PBEsol gives Sc2GaBP4 (space group No. 6) a lowest ω_opt(Γ) (< 0 if imaginary) of 71.41 cm^-1.

r²SCAN predicts that In3VZr2 (space group No. 166) has a crystallographic density D_x of 7.606 g/cm³, a mean nearest-neighbour (NN) spacing of 2.934 angstrom, an a-axis length of 5.690 angstrom, a lattice parameter c of 13.50 angstrom and a mean distance d_avg of the 6 nearest atoms from the In site of 2.825 angstrom.

DSH predicts that SiSn (space group No. 186) (biaxial ε_∥ = -1%, (0001) plane) has a calculated min. direct gap of 1.076 eV.

BEEF-vdW predicts that Zr2Pd2LiAg (space group Amm2) has a density of states within about 0.2 eV of the Fermi energy of 0.699 states/eV per atom.